crystal; symmetry; system; theory; remark; result
4H-SiC; P63mc; Rh on C's site, 4H polytype, quasi-cubic (k) C site, charge +1, no free-carrier scattering, 1e20 defects/cm³, 300 K, relaxation-time approximation; HSE06 (partly with r²SCAN force constants) + T-matrix and Boltzmann transport; "the same calculation in r2SCAN missed its lab check on dopants that give free carriers; the defect's scattering is probably a little low; from a small supercell, whose images affect the defect strongly"; "frequency up to which the spectral thermal conductivity integrates to 50% of κ_lat 2.4 THz; phonon MFP at 50% thermal conductivity accumulation 920 nm"
an isolated pair of neutral Ca and As atoms; -; lowest electronic state found, the interaction energy over the bare nuclei's repulsion; scalar-relativistic r²SCAN; not checked against measurements; "screening function of the repulsive pair potential at 1.1 Å 0.00858; screening function of the repulsive pair potential at 1.2 Å 0.00611; screening function of the repulsive pair potential at 1.3 Å 0.00434; screening function of the repulsive pair potential at 1.4 Å 0.00310; screening function of the repulsive pair potential at 1.5 Å 0.00222; screening function of the repulsive pair potential at 1.6 Å 0.00155"
the reaction SiClI* → SiI* + Cl* on Ni-terminated δ-Ni2Si(100) (axes b < a < c); -; -; RPBE//rev-vdW-DF2; an adsorbate has partly split; ETS − EIS, with the adsorbed reactant as initial state 0.67 eV
silicon-I; -; C on a lattice site neighboring Zn on a lattice site, charge -1, spin 1/2, about Cs symmetry, nucleus: Si with 3 Si at 2.34 to 2.36 Å and 1 Zn at 2.42 Å, 3.78 Å from the atom with the most spin; hybrid DFT (HSE06); "rough, as it's sensitive to the k-mesh; the isotropic part lacks core polarization"; "eigenvalue of A(²⁹Si) closest to zero 9.24 MHz; ²⁹Si principal hyperfine coupling constant (intermediate in magnitude) 11.1 MHz; ²⁹Si principal hyperfine coupling constant of largest magnitude 11.5 MHz"
RuAl; Pm-3m; Mg migration by the vacancy mechanism, on Ru's site, paired with a vacancy of Ru; RPBE on r²SCAN geometries; "the same calculation in r2SCAN missed its lab check; an upper bound"; Ea for diffusion at constant cv 1.94 eV
GaN (wurtzite), In content 33.3% of cation sites; -; (0001)-oriented film at +2% biaxial strain, single Ga32In16N48 special quasirandom structure, lowest unconstrained polarization-switching path found for 48 formula units; DFT (PBEsol); not checked against measurements; polarisation switching barrier 93.7 meV per formula unit
Ir (iridium); Fm-3m, #225; Pb on Ir's site at the coherent twin boundary on (111); RPBE on r²SCAN geometries; not checked against measurements; ΔE_seg (site adjacent to the fault plane, nearest position, negative = segregation favored) -0.107 eV
ZnO in the NaCl (B1) structure containing 8.33% beryllium on the metal sites; -; fully relaxed, single Zn44Be4O48 SQS; DFT (r2SCAN); the same calculation in r2SCAN+rVV10 missed its lab check; energy relative to the wurtzite phase 263.6 meV per formula unit
gas-phase reaction Si(nBu)F3 → SiHF3 + C4H8; -; C4H8: 1-butene; ωB97M(2)//PBE0-D3(BJ); not checked against measurements; one-step activation enthalpy at 298 K 333.1 kJ/mol
the aqueous equilibrium [ZrCl4(H2O)2] + Cl⁻ ⇌ [ZrCl5(H2O)]⁻ + H2O; -; -; LC-ωPBE-D3(BJ)/SMD//B3LYP-D4 with no outer waters; "the same calculation in ωB97M-V/SMD missed its lab check; the method's mean absolute error on like measurements is 8.8 log units"; log10 of the complex formation constant at 25 °C 8.6
amorphous InGaZnO4 of low density (5.53 g/cm³); -; "Zn atom (bonded to 3 O and 1 H; to 4 O without the defect; 1.76 Å from the defect) at an O vacancy holding two H (charge 0; as two H on metals; the missing O was bonded to 1 In and 2 Ga; nearest metals Ga at 1.6 Å, In at 2.2 Å, Ga at 2.5 Å, Zn at 2.9 Å and Ga at 3.6 Å)"; HSE06 on r²SCAN geometries; "such values missed their lab check; a learned potential made the glass; the sign means little, as η is near 1"; ⁶⁷Zn quadrupole coupling constant (C_Q) -13.1 MHz
ferroelectric Pca21-phase HfO2 with uncompensated V_O (3.12% of O sites); -; epitaxial (001) film, +2% in-plane biaxial strain, Hf32O62 supercell, single domain, 1 = long axis, 3 = direction of P with fluorite as reference; DFT-LDA; not checked against measurements; "C11 340 GPa; C22 379 GPa; C33 325 GPa; C23 112 GPa; C13 99 GPa; C12 117 GPa"
e + TaF2(OH) → OH + TaF2+ + 2e (dissociative ionization, gas phase); -; -; r²SCAN-D4//ωB97X-D3(BJ); not checked against measurements; thermochemical threshold at 0 K 13.39 eV
N on O's site in amorphous In-Ga oxide (In:Ga = 1:5); -; at an O site originally bonded to Ga at 1.82 Å, Ga at 1.85 Å, In at 2.13 Å; DFT (r2SCAN); "a learned potential made the glass; not checked against measurements, and a related check on crystals missed; one site in one model"; (+1/−1) thermodynamic transition level above the valence band edge 0.82 eV
NaTl (sodium thallide); Cmcm, #63; r²SCAN geometry, cell setting with c < b < a; r²SCAN + Boltzmann transport with a constant mean free path; "this method missed its lab check; the bands' parts of the mean Hall coefficient nearly cancel, so unequal scattering could change even its sign; so anisotropic that a polycrystal's value can lie far from the mean"; "1/(e·abs(mean RH)) at 295 K 8.08 ×10²² cm⁻³; Hall mobility per nm of mean free path at 295 K 0.469 cm²/(V s)"
180-degree domain wall on (11-20) in R3c-phase Li0.841Na0.159NbO3; -; the Y wall, one random arrangement of 220 sites; r²SCAN+rVV10; -; "unit-cell parameter a in the single-domain state 5.185 angstrom; c-axis length of the single-domain crystal 13.83 angstrom"